Relaxed structures from a DFT study of interstitial H near the interface of Al2O3 on Si(001)

They can include metastable forms and reference structures, such as a clean host or a free molecule. Learned potentials proposed many of the starting structures, and made any amorphous part.

A periodic cell (Al54H5O93Si104, charge -1), relaxed in r2SCAN:
256
Lattice="10.8885 0 0 0 10.8885 0 0.0498 0.3116 31.9149" pbc="T T T"
O 1.467 4.237 0.008
O 4.049 7.082 0.058
Si 8.378 2.564 0.547
Si 0.253 5.287 0.525
Si 5.119 5.916 0.521
Si 6.013 10.422 0.498
Si 7.745 8.751 0.635
Si 10.691 0.416 0.681
Si 2.57 3.183 0.699
Si 3.066 8.236 0.696
Si 6.874 1.33 1.849
Si 1.419 6.945 1.8
Si 6.804 6.953 1.818
Si 9.583 4.139 1.867
Si 9.502 9.679 1.887
Si 1.431 1.54 1.953
Si 4.113 4.339 1.982
Si 4.318 9.665 2
Si 8.195 5.547 3.121
Si 0.098 8.329 3.139
Si 2.855 0.157 3.228
Si 5.516 2.832 3.152
Si 0.026 2.851 3.326
Si 2.716 5.643 3.319
Si 8.218 0.126 3.351
Si 5.557 8.254 3.367
H 8.364 8.179 3.521
Si 9.361 7.167 4.375
Si 6.865 4.204 4.537
Si 1.441 9.673 4.548
Si 4.155 1.541 4.601
Si 9.567 1.504 4.679
Si 1.365 4.267 4.665
Si 4.108 6.962 4.67
Si 6.901 9.622 4.699
Si 5.502 5.564 5.943
Si 10.836 5.688 5.872
Si 0.073 0.121 5.958
Si 5.492 0.157 5.967
Si 2.766 2.882 5.956
Si 8.203 2.896 5.985
Si 2.75 8.331 5.989
Si 8.229 8.306 6.086
Si 1.412 1.503 7.325
Si 6.849 1.52 7.344
Si 4.133 4.231 7.316
Si 9.587 4.277 7.306
Si 1.37 6.942 7.304
Si 4.117 9.689 7.337
Si 6.839 6.918 7.363
Si 9.616 9.682 7.369
Si 2.755 0.141 8.704
Si 8.237 0.162 8.697
Si 0.026 2.874 8.669
Si 5.481 2.886 8.69
Si 2.769 5.603 8.662
Si 8.219 5.578 8.71
Si 0.07 8.317 8.706
Si 5.473 8.307 8.694
Si 4.123 1.512 10.03
Si 1.405 4.232 10.017
Si 9.569 6.981 10.045
Si 6.869 9.668 10.035
Si 9.576 1.518 10.088
Si 6.853 4.225 10.065
Si 4.125 6.938 10.066
Si 1.399 9.672 10.091
Si 5.523 0.177 11.363
Si 2.745 2.85 11.378
Si 8.179 2.858 11.445
Si 0.046 5.612 11.365
Si 5.537 5.612 11.435
Si 2.761 8.292 11.426
Si 8.213 8.319 11.435
Si 0.028 0.138 11.47
Si 4.163 4.176 12.69
Si 9.542 4.293 12.712
Si 4.185 9.685 12.674
Si 1.404 1.519 12.804
Si 6.833 1.479 12.839
Si 1.378 6.931 12.785
Si 6.904 6.964 12.853
Si 9.521 9.679 12.853
Si 2.823 5.517 14.008
Si 10.843 2.94 14.059
Si 5.529 8.419 14.105
Si 2.853 10.989 14.061
Si 5.449 2.859 14.166
Si 8.272 5.571 14.233
Si 10.874 8.273 14.173
Si 8.151 0.143 14.283
Si 4.148 6.97 15.264
Si 1.443 4.191 15.367
Si 1.435 9.672 15.373
Si 9.498 1.656 15.529
Si 6.824 4.192 15.541
Si 4.099 1.469 15.562
Si 9.594 6.939 15.694
Si 6.764 9.676 15.725
Si 0.464 0.607 16.419
Si 2.161 2.285 16.574
Si 5.682 5.899 16.65
Si 2.671 8.135 16.62
Si 0.518 5.804 16.76
Si 7.951 2.726 17.048
Si 7.966 8.092 17.038
Si 5.586 0.425 17.098
O 1.573 7.014 17.179
O 6.844 6.895 17.312
O 6.96 1.38 17.521
H 4.882 5.359 17.767
O 3.593 8.72 17.801
H 0.158 0.324 17.852
O 2.198 2.356 18.242
O 0.429 5.035 18.209
O 8.511 8.744 18.411
O 8.282 3.344 18.483
O 5.187 0.372 18.742
Al 1.067 3.626 19.246
Al 1.61 0.852 19.279
O 1.507 10.025 19.287
Al 7.018 0.884 19.411
Al 3.735 8.269 19.458
O 8.78 0.608 19.608
O 2.51 4.672 19.589
O 5.436 7.62 19.601
O 0.342 2.053 19.682
Al 1.167 6.049 19.744
O 5.434 4.694 19.829
O 7.929 5.616 19.864
Al 8.646 9.634 19.94
Al 6.267 6.161 20.024
O 2.255 7.472 20.01
Al 7.627 3.778 20.149
O 10.697 7.207 20.094
O 6.581 2.291 20.324
O 6.907 10.163 20.329
Al 4.433 0.204 20.425
Al 0.863 8.78 20.359
O 2.888 1.047 20.513
Al 9.831 1.602 20.629
Al 3.914 4.425 20.571
O 0.288 4.68 20.577
Al 9.129 6.631 20.707
O 4.283 9.396 20.713
O 10.175 9.627 20.808
Al 6.027 8.706 20.982
O 8.087 8.107 21.096
O 9.073 3.135 21.165
O 4.137 3.033 21.628
O 6.113 6.62 21.782
O 5.228 0.728 21.932
O 10.619 0.931 22.043
O 3.416 5.496 21.998
Al 2.811 1.909 22.061
Al 5.853 2.496 22.071
O 6.933 4.055 22.058
Al 10.448 4.431 22.146
O 1.385 9.213 22.116
O 9.093 5.689 22.236
O 1.523 3.118 22.369
Al 10.646 10.035 22.52
O 6.222 9.134 22.748
Al 4.66 6.464 22.751
O 7.375 1.665 22.908
Al 8.215 8.441 22.898
Al 6.675 10.928 22.912
Al 8.332 3.117 22.974
Al 2.182 4.643 22.971
O 0.729 5.603 23.059
Al 7.23 5.573 23.102
O 10.005 8.301 23.183
O 8.361 10.216 23.25
O 2.181 0.897 23.34
O 3.988 7.959 23.266
O 10.076 3.166 23.45
Al 2.437 8.771 23.412
Al 0.43 1.802 23.519
O 5.303 2.725 23.969
O 5.493 5.564 23.984
Al 10.912 6.988 23.953
O 7.66 7.145 23.964
O 10.752 10.825 24.244
O 7.957 4.344 24.311
Al 4.99 9.176 24.282
O 3.004 4.109 24.412
O 5.748 10.826 24.508
O 1.473 7.843 24.576
Al 4.758 4.199 24.708
O 3.218 9.766 24.717
Al 9.137 10.491 24.841
Al 2.163 0.449 25.097
Al 5.089 1.421 25.099
O 1.051 2.058 25.3
O 10.251 6.156 25.358
Al 8.875 5.055 25.599
O 5.714 8.282 25.648
O 3.46 1.579 25.714
Al 7.405 7.675 25.657
O 8.552 9.052 25.697
Al 2.318 3.174 25.861
O 8.563 0.62 26.182
Al 2.004 8.435 26.205
O 7.721 6.088 26.447
O 1.444 10.218 26.432
O 4.486 4.34 26.483
O 1.851 4.93 26.502
O 5.889 2.024 26.566
O 9.881 4.215 26.81
O 3.474 7.434 26.762
Al 0.289 5.736 26.913
Al 3.379 5.698 27.064
Al 7.366 1.376 27.185
O 0.803 7.515 27.177
Al 5.187 8.104 27.42
Al 8.232 9.751 27.367
O 2.725 2.907 27.747
Al 4.725 2.861 27.678
O 7.262 8.28 27.674
Al 0.419 10.853 27.751
O 9.942 9.716 27.95
Al 9.687 2.974 28.003
O 7.973 2.651 28.184
Al 7.622 6.58 28.176
O 7.058 10.886 28.212
O 10.621 1.51 28.338
O 5.661 6.541 28.265
O 4.692 9.43 28.369
O 9.449 6.873 28.518
Al 10.647 8.126 28.48
O 0.536 5.219 28.674
O 4.431 1.352 28.765
O 3.317 5.279 28.848
O 5.606 3.776 28.944
Al 1.913 4.189 28.942
O 1.813 10.931 28.925
Al 2.703 1.538 28.952
Al 5.458 10.753 29.127
O 7.971 5.219 29.296
Al 5.004 5.397 29.418
Al 7.282 3.637 29.539
Al 9.826 5.403 29.623
O 9.928 3.515 29.682
O 1.649 2.672 29.912
O 0.583 8.58 29.868
Al 10.847 2.061 30.203
Al 1.417 9.936 30.379
O 5.711 10.921 30.838
O 0.408 0.416 31.024
O 5.536 5.522 31.028
O 7.547 3.147 31.149
H 8.191 8.72 31.145
O 10.318 6.017 31.159
H 3.441 2.873 31.533
O 2.652 9.603 31.48
O 9.791 1.969 31.858

A periodic cell (Al54H5O93Si104, net moment 1 μB), relaxed in r2SCAN:
256
Lattice="10.8885 0 0 0 10.8885 0 0.0498 0.3116 31.9149" pbc="T T T"
O 1.449 4.27 0.06
O 4.038 7.102 0.136
H 0.163 8.184 0.385
Si 8.38 2.585 0.549
Si 0.204 5.299 0.498
Si 5.109 5.93 0.543
Si 6.019 10.442 0.502
Si 3.07 8.326 0.634
Si 10.692 0.428 0.69
Si 2.554 3.208 0.709
Si 7.757 8.786 0.679
Si 1.024 7.364 1.333
Si 6.864 1.363 1.847
Si 6.81 6.984 1.846
Si 9.568 4.172 1.887
Si 1.427 1.555 1.959
Si 4.104 4.354 1.993
Si 4.309 9.7 1.998
Si 9.467 9.749 1.964
Si 2.842 0.171 3.24
Si 5.518 2.851 3.164
Si 8.206 5.598 3.172
Si 0.019 8.354 3.22
Si 10.891 2.856 3.329
Si 8.172 0.186 3.388
Si 2.776 5.611 3.409
Si 5.539 8.284 3.37
Si 4.155 1.549 4.609
Si 6.857 4.23 4.557
Si 9.562 6.958 4.578
Si 1.43 9.688 4.574
Si 9.562 1.522 4.711
Si 1.365 4.246 4.667
Si 4.121 6.989 4.705
Si 6.866 9.656 4.723
Si 0.071 0.136 5.981
Si 5.479 0.167 6.01
Si 2.77 2.878 5.986
Si 8.192 2.909 6.004
Si 0.015 5.619 5.997
Si 5.503 5.571 5.973
Si 8.244 8.294 6.021
Si 2.75 8.353 6.009
Si 4.13 4.238 7.337
Si 1.41 1.504 7.354
Si 6.846 1.529 7.367
Si 9.556 4.256 7.367
Si 6.854 6.935 7.357
Si 1.397 6.974 7.357
Si 4.111 9.696 7.372
Si 9.605 9.676 7.353
Si 2.75 0.147 8.734
Si 8.232 0.152 8.702
Si 0.031 2.867 8.705
Si 5.474 2.891 8.712
Si 2.775 5.599 8.696
Si 8.209 5.599 8.739
Si 0.052 8.332 8.727
Si 5.485 8.313 8.705
Si 1.402 4.236 10.046
Si 4.119 1.518 10.054
Si 9.568 1.508 10.102
Si 6.845 4.233 10.084
Si 4.134 6.944 10.082
Si 9.567 6.989 10.073
Si 1.39 9.678 10.113
Si 6.867 9.673 10.055
Si 5.519 0.18 11.379
Si 2.74 2.852 11.402
Si 0.042 5.616 11.387
Si 2.758 8.294 11.437
Si 0.023 0.14 11.492
Si 8.173 2.857 11.455
Si 5.531 5.612 11.457
Si 8.208 8.325 11.456
Si 4.158 4.177 12.71
Si 9.536 4.291 12.724
Si 4.179 9.687 12.687
Si 1.399 1.52 12.823
Si 1.378 6.932 12.8
Si 6.827 1.482 12.854
Si 6.899 6.965 12.869
Si 9.516 9.682 12.871
Si 2.817 5.516 14.024
Si 10.836 2.939 14.073
Si 5.521 8.419 14.116
Si 2.847 10.988 14.074
Si 5.442 2.858 14.182
Si 8.265 5.568 14.244
Si 10.871 8.272 14.184
Si 8.143 0.144 14.295
Si 4.141 6.971 15.274
Si 1.437 4.187 15.379
Si 1.428 9.672 15.383
Si 9.49 1.656 15.537
Si 4.092 1.467 15.573
Si 6.818 4.19 15.553
Si 9.59 6.936 15.7
Si 6.757 9.676 15.733
Si 0.45 0.602 16.429
Si 2.152 2.278 16.585
Si 2.663 8.135 16.63
Si 5.674 5.898 16.659
Si 0.511 5.8 16.77
Si 7.963 8.09 17.042
Si 5.579 0.421 17.108
Si 7.943 2.72 17.058
O 1.564 7.013 17.176
O 6.841 6.894 17.306
O 6.952 1.375 17.522
H 4.875 5.356 17.775
O 3.591 8.717 17.805
H 0.136 0.312 17.857
O 2.192 2.346 18.248
O 0.423 5.027 18.213
O 8.51 8.742 18.408
O 8.278 3.34 18.487
O 5.179 0.363 18.744
Al 1.605 0.84 19.292
Al 1.058 3.616 19.256
O 1.495 10.015 19.279
Al 7.013 0.874 19.419
Al 3.733 8.256 19.462
O 8.774 0.6 19.609
O 2.501 4.661 19.593
O 5.434 7.609 19.597
O 0.335 2.04 19.686
O 5.424 4.684 19.827
Al 1.162 6.037 19.758
O 7.921 5.607 19.865
Al 8.641 9.626 19.943
Al 6.258 6.148 20.03
O 2.249 7.462 20.007
O 10.691 7.196 20.097
Al 7.619 3.769 20.156
O 6.573 2.282 20.325
O 6.9 10.152 20.326
Al 0.856 8.77 20.358
Al 4.428 11.078 20.431
O 2.883 1.033 20.518
Al 9.824 1.591 20.634
Al 3.907 4.413 20.574
O 0.277 4.667 20.58
Al 9.122 6.622 20.709
O 4.28 9.382 20.715
O 10.169 9.619 20.808
Al 6.024 8.693 20.983
O 8.079 8.098 21.093
O 9.065 3.123 21.168
O 4.131 3.021 21.63
O 6.104 6.611 21.783
O 5.222 0.716 21.936
O 10.609 0.92 22.049
O 3.409 5.483 22.001
Al 2.809 1.895 22.066
Al 5.846 2.485 22.073
O 6.924 4.045 22.056
Al 10.438 4.421 22.15
O 1.379 9.201 22.111
O 9.085 5.679 22.238
O 1.52 3.104 22.377
Al 10.642 10.022 22.521
O 6.22 9.124 22.748
Al 4.653 6.452 22.753
O 7.365 1.655 22.911
Al 8.207 8.433 22.896
Al 6.669 10.917 22.919
Al 8.324 3.104 22.976
Al 2.177 4.63 22.976
O 0.724 5.591 23.054
Al 7.221 5.562 23.101
O 9.997 8.289 23.181
O 2.172 0.882 23.34
O 3.984 7.949 23.263
O 8.356 10.206 23.258
Al 2.429 8.754 23.408
Al 0.425 1.796 23.517
O 10.068 3.158 23.452
Al 10.903 6.973 23.946
O 5.291 2.713 23.972
O 5.487 5.555 23.986
O 7.654 7.134 23.96
O 10.756 10.802 24.25
O 7.943 4.33 24.309
Al 4.98 9.163 24.282
O 2.997 4.107 24.424
O 5.737 10.812 24.511
O 1.467 7.821 24.568
Al 4.756 4.189 24.713
O 3.203 9.745 24.72
Al 9.139 10.471 24.845
Al 2.14 0.424 25.092
Al 5.069 1.405 25.096
O 1.036 2.043 25.302
O 10.248 6.128 25.348
Al 8.864 5.04 25.592
Al 7.395 7.663 25.649
O 5.706 8.271 25.649
O 3.441 1.556 25.707
O 8.55 9.033 25.705
Al 2.316 3.143 25.855
O 8.564 0.603 26.186
Al 1.999 8.415 26.195
O 7.714 6.078 26.44
O 1.432 10.193 26.435
O 4.495 4.327 26.49
O 1.854 4.893 26.54
O 5.869 2 26.569
O 9.864 4.196 26.808
O 3.468 7.42 26.761
Al 0.284 5.714 26.898
Al 3.391 5.686 27.067
Al 7.348 1.347 27.174
O 0.792 7.487 27.158
Al 5.181 8.095 27.422
Al 8.227 9.728 27.373
Al 4.725 2.849 27.686
O 2.734 2.881 27.743
O 7.244 8.266 27.679
Al 0.408 10.831 27.746
Al 9.664 2.939 27.98
O 9.934 9.694 27.965
O 7.951 2.623 28.175
Al 7.607 6.567 28.166
O 7.05 10.864 28.214
O 10.606 1.485 28.335
O 5.647 6.523 28.265
O 4.684 9.41 28.386
O 9.431 6.867 28.525
Al 10.652 8.1 28.468
O 0.512 5.204 28.668
O 4.432 1.338 28.785
Al 1.903 4.177 28.88
O 3.311 5.264 28.852
O 1.792 10.943 28.922
Al 2.703 1.531 28.957
O 5.593 3.759 28.971
Al 5.453 10.737 29.131
O 7.948 5.196 29.272
Al 4.997 5.386 29.426
Al 7.28 3.611 29.529
Al 9.795 5.368 29.581
O 9.898 3.48 29.664
O 0.651 8.555 29.821
O 1.639 2.678 29.906
Al 10.845 2.045 30.174
Al 1.439 9.928 30.362
O 5.747 10.921 30.843
O 0.395 0.391 31.046
O 5.515 5.557 31.046
O 10.232 5.938 31.142
O 7.542 3.16 31.159
H 8.263 8.734 31.217
O 2.796 9.68 31.354
H 3.424 2.909 31.54
O 9.793 1.979 31.882

A periodic cell (Al54H5O93Si104, charge +1), relaxed in r2SCAN:
256
Lattice="10.8885 0 0 0 10.8885 0 0.0498 0.3116 31.9149" pbc="T T T"
O 1.449 4.233 0.028
O 4.057 7.105 0.078
Si 8.363 2.553 0.507
Si 0.236 5.285 0.496
Si 5.108 5.916 0.503
Si 6.005 10.424 0.475
Si 10.698 0.437 0.645
Si 7.737 8.756 0.612
Si 2.563 3.177 0.668
Si 3.062 8.262 0.679
Si 6.863 1.332 1.825
Si 9.569 4.125 1.825
Si 1.409 6.951 1.756
Si 6.802 6.978 1.816
Si 1.428 1.543 1.934
Si 9.484 9.699 1.854
Si 4.103 4.338 1.954
Si 4.317 9.677 1.99
Si 5.508 2.84 3.132
Si 8.175 5.523 3.08
Si 0.09 8.348 3.094
Si 2.839 0.158 3.215
Si 8.21 0.139 3.336
Si 0.005 2.847 3.302
Si 2.709 5.657 3.287
Si 5.538 8.258 3.367
Si 9.76 6.753 4.313
Si 6.846 4.209 4.539
Si 1.423 9.68 4.546
Si 4.128 1.563 4.582
Si 1.387 4.239 4.62
Si 9.557 1.509 4.67
Si 4.091 6.961 4.661
Si 6.808 9.711 4.69
H 8.751 7.678 5.107
Si 0.068 0.142 5.946
Si 5.471 5.561 5.932
Si 5.437 0.205 5.996
Si 2.758 2.884 5.964
Si 8.181 2.888 5.973
Si 0.044 5.585 5.99
Si 2.744 8.343 5.975
Si 8.012 8.512 6.262
Si 1.4 1.51 7.333
Si 4.119 4.234 7.326
Si 9.533 4.246 7.338
Si 1.394 6.985 7.34
Si 4.089 9.698 7.347
Si 6.831 1.535 7.356
Si 6.774 6.892 7.395
Si 9.638 9.728 7.395
Si 2.735 0.151 8.716
Si 8.211 0.177 8.719
Si 0.018 2.872 8.687
Si 5.463 2.895 8.705
Si 2.762 5.599 8.683
Si 8.201 5.59 8.732
Si 0.05 8.322 8.732
Si 5.439 8.325 8.72
Si 4.107 1.518 10.041
Si 1.389 4.237 10.033
Si 9.561 1.527 10.106
Si 6.832 4.232 10.081
Si 4.104 6.942 10.089
Si 9.553 6.987 10.067
Si 1.384 9.684 10.107
Si 6.852 9.674 10.054
Si 5.505 0.186 11.375
Si 2.73 2.853 11.389
Si 0.032 5.616 11.379
Si 2.741 8.299 11.44
Si 10.902 0.145 11.485
Si 8.161 2.866 11.458
Si 5.52 5.617 11.452
Si 8.197 8.326 11.45
Si 4.147 4.178 12.699
Si 9.527 4.297 12.721
Si 4.17 9.69 12.683
Si 1.392 1.524 12.815
Si 6.816 1.485 12.85
Si 1.363 6.934 12.797
Si 6.889 6.969 12.865
Si 9.507 9.685 12.863
Si 2.807 5.519 14.015
Si 10.831 2.943 14.065
Si 5.515 8.425 14.111
Si 2.839 10.993 14.068
Si 5.431 2.863 14.175
Si 8.257 5.574 14.24
Si 10.86 8.276 14.18
Si 8.135 0.147 14.287
Si 4.133 6.974 15.262
Si 1.431 4.189 15.373
Si 1.419 9.678 15.377
Si 9.484 1.66 15.526
Si 6.809 4.195 15.543
Si 4.087 1.469 15.566
Si 9.583 6.94 15.697
Si 6.752 9.68 15.728
Si 0.439 0.604 16.426
Si 2.147 2.279 16.578
Si 2.659 8.142 16.622
Si 5.666 5.903 16.651
Si 0.507 5.803 16.767
Si 7.94 2.728 17.047
Si 7.958 8.095 17.036
Si 5.579 0.429 17.103
O 1.559 7.02 17.161
O 6.837 6.897 17.29
O 6.954 1.381 17.508
H 0.118 0.308 17.849
H 4.863 5.362 17.764
O 3.598 8.721 17.787
O 2.202 2.349 18.237
O 0.427 5.03 18.205
O 8.509 8.752 18.397
O 8.28 3.353 18.47
O 5.184 0.368 18.735
Al 1.617 0.848 19.291
Al 1.07 3.624 19.25
O 1.507 10.025 19.259
Al 7.022 0.883 19.414
Al 3.747 8.266 19.447
O 8.784 0.611 19.595
O 2.516 4.671 19.573
O 5.449 7.624 19.575
O 0.345 2.049 19.674
O 5.44 4.697 19.811
O 7.934 5.621 19.848
Al 1.177 6.047 19.751
Al 8.651 9.638 19.933
Al 6.272 6.163 20.013
O 2.263 7.473 19.99
Al 7.627 3.784 20.144
O 10.704 7.205 20.082
O 6.583 2.295 20.312
Al 0.869 8.78 20.342
O 6.909 10.165 20.319
Al 4.439 11.084 20.426
O 2.895 1.041 20.511
Al 9.832 1.604 20.622
Al 3.921 4.426 20.557
O 0.301 4.675 20.577
Al 9.133 6.636 20.695
O 4.291 9.387 20.706
O 10.184 9.632 20.792
Al 6.037 8.699 20.974
O 8.094 8.113 21.079
O 9.075 3.138 21.153
O 4.145 3.034 21.613
O 6.115 6.633 21.764
O 5.232 0.729 21.927
O 10.621 0.932 22.035
O 6.937 4.061 22.044
O 3.42 5.495 21.985
Al 2.829 1.906 22.056
Al 5.858 2.499 22.059
Al 10.445 4.439 22.14
O 1.394 9.21 22.097
O 9.095 5.694 22.223
O 1.541 3.112 22.376
Al 10.66 10.035 22.505
Al 4.664 6.467 22.735
O 6.235 9.135 22.738
O 7.376 1.67 22.9
Al 8.221 8.447 22.882
Al 6.683 10.929 22.905
Al 8.336 3.118 22.964
Al 2.187 4.647 22.963
O 0.732 5.606 23.047
Al 7.237 5.578 23.087
O 10.011 8.305 23.167
O 8.368 10.219 23.248
O 2.188 0.886 23.323
O 3.998 7.962 23.253
O 10.081 3.172 23.438
Al 2.443 8.767 23.395
Al 0.44 1.81 23.498
Al 10.918 6.993 23.935
O 7.672 7.148 23.948
O 5.299 2.732 23.953
O 5.503 5.573 23.968
O 10.774 10.812 24.236
O 7.962 4.349 24.299
Al 4.998 9.174 24.269
O 3.003 4.144 24.425
O 5.752 10.824 24.498
O 1.481 7.837 24.562
Al 4.769 4.21 24.694
O 3.217 9.752 24.717
Al 9.159 10.477 24.83
Al 2.158 0.436 25.071
Al 5.088 1.42 25.073
O 1.05 2.055 25.286
O 10.269 6.16 25.347
Al 8.884 5.066 25.578
Al 7.417 7.679 25.634
O 5.729 8.289 25.64
O 3.459 1.57 25.68
O 8.578 9.04 25.698
Al 2.333 3.15 25.832
O 8.585 0.602 26.184
Al 2.022 8.441 26.18
O 7.737 6.1 26.437
O 1.451 10.219 26.422
O 5.89 2.012 26.547
O 4.519 4.347 26.473
O 1.864 4.896 26.577
O 3.489 7.437 26.743
O 9.886 4.23 26.8
Al 0.294 5.752 26.902
Al 3.418 5.706 27.045
Al 7.37 1.365 27.158
O 0.82 7.524 27.174
Al 5.204 8.113 27.407
Al 8.249 9.751 27.358
O 2.764 2.88 27.707
Al 4.746 2.863 27.658
O 7.263 8.294 27.68
Al 0.421 10.865 27.714
Al 9.683 2.979 27.971
O 9.958 9.724 27.964
O 7.974 2.648 28.153
Al 7.628 6.593 28.16
O 7.068 10.889 28.208
O 10.633 1.524 28.311
O 5.671 6.543 28.254
O 4.69 9.42 28.378
O 9.448 6.895 28.528
Al 10.665 8.131 28.479
O 0.52 5.233 28.675
O 4.451 1.352 28.766
Al 1.92 4.199 28.798
O 3.334 5.278 28.828
Al 2.722 1.541 28.925
O 5.615 3.772 28.94
O 1.809 10.943 28.912
Al 5.469 10.752 29.099
O 7.97 5.224 29.285
Al 5.016 5.394 29.395
Al 7.298 3.633 29.502
Al 9.82 5.408 29.596
O 9.909 3.508 29.669
O 1.663 2.704 29.859
O 0.588 8.565 29.893
Al 10.875 2.074 30.134
Al 1.423 9.94 30.346
O 5.71 10.91 30.828
O 0.411 0.429 31.009
O 5.537 5.543 31.02
O 7.522 3.141 31.13
H 8.212 8.681 31.149
O 10.281 6.012 31.158
H 3.431 2.857 31.514
O 2.64 9.64 31.488
O 9.778 1.965 31.858
